Simulation summary

SrGa2S4 (space group Cccm) | r²SCAN | calculated density: 3.53 g cm⁻³ | formation energy with respect to competing phases: 14 meV atom⁻¹ | E_coh: 4.12 eV atom⁻¹
orthorhombic ScGaS3 (space group Cmc21, #36) | r2SCAN+rVV10 | κ_lat along the a axis at 300 K from the phonon Boltzmann equation in r2SCAN: 13.38 W/(m K) | lattice thermal cond. κ_latt ∥ b (T = 300 K, r2SCAN, Boltzmann eq.): 1.54 W/(m K) | phonon thermal conductivity along the c axis at 300 K from r2SCAN Boltzmann transport calculations: 8.95 W/(m K) | mean free path above which phonons carry half of the heat at 300 K (Boltzmann transport, r²SCAN): 105.8 nm | mean κ_lat at 300 K with no phonon–isotope scattering (r2SCAN phonon BTE): 8.01 W/(m K) | relative weight of four-phonon processes in the scattering of heat-conducting phonons at 300 K (r2SCAN Boltzmann transport): 6.6 %
Bi2O2BrCl (space group P4/nmm) | r2SCAN+D4 | atomic volume: 20 A^3/atom
Hf4BN2 (space group Cmcm) | r2SCAN, for the best-conducting or the mean polarisation (remark: above a zero of ε1 at 0.80 eV that is too damped to count) | first plasmon energy E_p (best-conducting or mean polarisation): 19.84 eV
orthorhombic Ca2Al4Si5O18 (space group Cccm, #66) | r²SCAN | mean free path above which phonons carry half of the heat at 300 K (Boltzmann transport, r²SCAN): 67.7 nm | relative weight of four-phonon processes in the scattering of heat-conducting phonons at 300 K (r2SCAN Boltzmann transport): 11.3 %
tetragonal Th2Tl3 (100) surface (space group P4/m, #83) | r²SCAN | specific surface energy: 0.9 J/m2
LaC (space group P-1) | r²SCAN | ω_p,mid/ω_p,max (principal values): 0.72 | total solar absorptance of a smooth, flat surface: 52 % | luminous transmittance in daylight (10 nm film): 55 % | plasmonic quality factor −ε_1/ε_2 at 633 nm: 0.40 | optical reflectance for 633 nm light: 51 % | reflectivity difference ΔR between polarisations at λ = 633 nm: 30 points
monoclinic Cu2Te3 (001) surface (space group C2/m, #12) | r2SCAN+rVV10 | specific surface energy: 0.3 J/m2
rhombohedral Rh7Pd6 (space group R-3m, #166) | r2SCAN+DMFT at 600 K with a fixed double counting, paramagnetic, with an assumed rate for phonons (remark: with mostly assumed scattering) | thermoelectric power calculated within DMFT at 600 K: -15.8 μV K⁻¹
orthorhombic Fe5Ni (110) surface (space group Cmmm, #65) | r²SCAN | specific surface energy: 2.6 J/m2
double perovskite La2MgMnO6 | HSE06 | calculated band-gap energy: 4.1 eV
phenacite-type germanium(IV) nitride | HSE06 | lattice thermal conductivity (LTC) along the highest-LTC direction, HSE06-BTE, 300 K: 112.06 W/(m K) | relative increase in HSE06 κ_ph at T = 300 K with all elements monoisotopic: 16.7 %